Simulation summary

hexagonal gallium(III) nitride, B replacing Ga neighboring Ca replacing Ga, charge -1, Cs symmetry, local vibrational mode: the 6th highest of 8 found about its light atoms, in a phonon gap
functional: r²SCAN
remark: the structure may be metastable in r2SCAN
share of the mode's kinetic energy (on the defect's B): 0.24
share of the mode's kinetic energy (on an N 1.46 Å from the defect's B): 0.23
share of the mode's kinetic energy (on an N 1.56 Å from the defect's B, the higher in share of 2 such): 0.14
share of the mode's kinetic energy (on an N 1.56 Å from the defect's B, the lower in share of 2 such): 0.14
share of the mode's kinetic energy (on a nearby N): 0.02
angle of the motion from the c axis (for the defect's B): 22 degrees

zinc-blende InP [F-43m], C on P's site next to P on In's site, charge -1, C3v symmetry, local vibrational mode: the 4th highest of 6, in a phonon gap
functional: r²SCAN
share of the mode's kinetic energy (on an In 2.34 Å from the defect's C, the 2nd highest in share of 3 such): 0.03
share of the mode's kinetic energy (on an In 2.34 Å from the defect's C, the 3rd highest in share of 3 such): 0.03
angle of the motion from a ⟨111⟩ direction (for the defect's P): 1 degrees

monoclinic zirconium oxide [P2$_{1}$/c, No. 14], Nb replacing Zr neighboring interstitial H, charge +1, C1 symmetry, local vibrational mode: the 2nd highest of 2, a bend or wag of H across its bond to O
functional: r²SCAN
share of the mode's kinetic energy (on the defect's H): 0.91
share of the mode's kinetic energy (on an O 0.98 Å from the defect's H): 0.05

alpha-aluminium oxide [R$\bar{3}$c, No. 167], C replacing Al neighboring C replacing Al, charge +4, Ci symmetry, local vibrational mode: the 3rd highest of 6, shared by the defect's C and C
functional: r²SCAN
share of the mode's kinetic energy (on the other of the defect's two C): 0.39
share of the mode's kinetic energy (on one of the defect's two C): 0.36
share of the mode's kinetic energy (on an O 1.32 Å from the defect's C, the highest in share of 4 such): 0.06
share of the mode's kinetic energy (on an O 1.32 Å from the defect's C, the 2nd highest in share of 4 such): 0.05
share of the mode's kinetic energy (on an O 1.32 Å from the defect's C, the 3rd highest in share of 4 such): 0.05
share of the mode's kinetic energy (on an O 1.32 Å from the defect's C, the 4th highest in share of 4 such): 0.05